Task: estimate the RPBE//rev-vdW-DF2 result for B2 adspecies on the Si termination of NbSi<sub>2</sub>(10-12) (remark: the same calculation in rev-vdW-DF2 missed its lab check).
Answer: formation energy w.r.t. BH<sub>3</sub>(g) + H<sub>2</sub>(g) -1.15 eV

Q: What does HSE06 give for a Hf<sub>i</sub> center in diamond cubic silicon [Fd-3m] (charge 0, spin 1, about C3v symmetry, nucleus: Si with 4 Si at 2.33 to 2.48 Å and 1 Hf at 2.82 Å, 2.82 Å from the atom with the most spin, mean of 3 alike) (remark: the ground state is unsure; sensitive to the k-mesh; the isotropic part lacks core polarization)?
A: The eigenvalue of A(²⁹Si) closest to zero is -1.88 MHz, the intermediate-magnitude principal value of the ²⁹Si hyperfine tensor is 4.12 MHz and the ²⁹Si HF tensor principal value A<sub>ii</sub> (largest in magnitude) is 4.97 MHz.

Q: What does ωB97X-D3(BJ) give for the transition state of the gas-phase reaction Ru(C2H5)Cp(CO)2 + Si(OH)(OSiH3)3 → RuCp(OH)(CO)2 + Si(OSiH3)3(CH2CH3) (singlet path; second reactant: a molecular model of a lone silanol; surface modeled: silica)?
A: The Ru···C separation in the bond undergoing cleavage is 3.06 Å, the order of the breaking ruthenium-carbon bond from Mayer analysis is 0.11, the Si···O separation in the bond undergoing cleavage is 1.73 Å, the order of the breaking silicon-oxygen bond from Mayer analysis is 0.99, the bond-forming Ru···O distance is 2.68 Å and the Ru–O Mayer bond order (forming bond) is 0.16.

Task: estimate the r2SCAN + Boltzmann transport result for D022 Al3Ti(112) with one adsorbed Cl atom per cell (110 Å² surface cell) (remark: this method missed its lab check on pure metals).
Answer: 1 - p (0 for a specular surface) 0.874, thickness-normalized surface resistivity contribution, Δρ·t per surface, thick film, current-direction average 22.08 μΩ cm nm, (ρ − ρ<sub>bulk</sub>)·d per surface of a thick film, current parallel to [11-1] 25.97 μΩ cm nm, (ρ − ρ<sub>bulk</sub>)·d per surface of a thick film, current parallel to [1-10] 18.18 μΩ cm nm, diffuse electron scattering cross section per defect 20.4 Å² and increase in ρt over the clean surface, normalized to 1 defect per nm² 5.15 μΩ cm nm